{"compound": "NbMoSi4", "space_group": "C2/m", "system": "at 4.5 GPa", "method": "AM05", "density of states within about 0.2 eV of the Fermi level [states/eV per atom]": 0.278}
{"compound": "Al3V2", "space_group": "C2/m", "system": "+2% uniaxial deformation along [001]", "method": "HSE06", "density of states within about 0.2 eV of the Fermi level [states/eV per atom]": 0.221, "energy relative to the unstrained cell [meV/atom]": 3.591, "uniaxial stress, positive in tension [GPa]": 4.040}
{"compound": "Mn3Nb2V", "space_group": "P4/mmm", "system": "+1% isotropic strain within the (110) plane", "method": "HSE06", "density of states within about 0.2 eV of the Fermi level [states/eV per atom]": 0.224, "energy relative to the unstrained cell [meV/atom]": 3.678, "mean in-plane stress, positive in tension [GPa]": 4.425}
{"compound": "CoInMn2", "space_group": "F-43m", "system": "-1% isotropic strain within the (111) plane", "method": "optPBE-vdW", "remark": "not the ground state", "density of states within about 0.2 eV of the Fermi level [states/eV per atom]": 0.775, "mean Fermi velocity [10⁵ m/s]": 2.886, "spin polarisation near the Fermi level [%]": -34.89, "largest spin moment on one atom [μB]": 3.392, "energy relative to the unstrained cell [meV/atom]": 2.071, "mean in-plane stress, positive in tension [GPa]": -2.028}
{"compound": "CdMnP", "space_group": "P4/nmm", "method": "HSE06", "density of states within about 0.2 eV of the Fermi level [states/eV per atom]": 0.191, "spin polarisation near the Fermi level [%]": -56.99, "largest spin moment on one atom [μB]": 4.127}
{"compound": "CrSeTe", "space_group": "P3m1", "method": "HSE06", "density of states within about 0.2 eV of the Fermi level [states/eV per atom]": 0.335, "spin polarisation near the Fermi level [%]": 22.45, "largest spin moment on one atom [μB]": 3.087}
{"compound": "ordered PtIn0.5Ga0.5", "space_group": "P4/mmm", "method": "HSE06", "density of states within about 0.2 eV of the Fermi level [states/eV per atom]": 0.322}
{"compound": "L12 MnPt3", "system": "+2% biaxial strain parallel to (111), zero out-of-plane strain", "method": "LDA (VWN)", "density of states within about 0.2 eV of the Fermi level [states/eV per atom]": 0.889, "mean Fermi velocity [10⁵ m/s]": 3.772, "spin polarisation near the Fermi level [%]": 25.25, "largest spin moment on one atom [μB]": 3.773, "experimental value": "unstrained MnPt3 (Cu3Au type, Pm-3m): ordered moment = 3.6 μB (for Mn, 77 K, atomically ordered)"}